| compound | space group | functional | ΔE$_f$ [eV/atom] |
|---|---|---|---|
| NaIn$_2$SbN$_4$ | Pmn2$_1$ | r2SCAN+rVV10 | -0.06 |